DFT results

- (010) monoclinic Zr2TiC2 surface (C2/m): DFT (r2SCAN) surface energy 1.7 J/m2
- TaNi7P2 (I4/mmm), (116) surface, no spin: DFT (r2SCAN) surface energy 1.6 J/m2
- MgMo2O7 (P21/c): hybrid DFT (HSE06) formation energy -2.2 eV/atom
- hexagonal GdInO3, ion: O, by: vacancy, charge: 0, directions: 3: r2SCAN (on a learned potential's structures, which DFT didn't relax again where its forces were small, with any size correction from that potential's own relaxations) (remark: here with no correction for the supercell's size) migration barrier for O by vacancies in a neutral cell in all three directions 2.47 eV
- rhombohedral YScIr3Al (R3m): DFT (r2SCAN) net magnetic moment 0.0 μB/atom
- monoclinic ZnTiNb2O8 (P2): the study of doping limits (r2SCAN, against HSE06's band edges) p-type doping limit above the valence-band top 2.39 eV
- Ca3PtZn2 (Pnma): DFT (r2SCAN) mean energy of a set of vacancies 1.03 eV
- monoclinic GeAs (C2/m): optB86b-vdW barrier to sliding 4.82 meV/Å², barrier to sliding, at the harder gap if there are two 4.82 meV/Å²
- hexagonal SrNi3B (P6/mmm): DFT (r2SCAN) shear modulus 27 GPa, Young's modulus 69 GPa
- (101) tetragonal YPd2O4 surface (I4_1/a): DFT (r2SCAN) surface energy 1.6 J/m2
- (130) orthorhombic V3GaN surface (Cmcm): DFT (r2SCAN) (remark: on (130), next to Ga and V) energy of H2's fragments side by side in r2SCAN -1.18 eV
- monoclinic ordered Mg0.5Cd0.5Te0.1875Se0.75S0.0625 (C2): HSEsol formation energy -1.0 eV/atom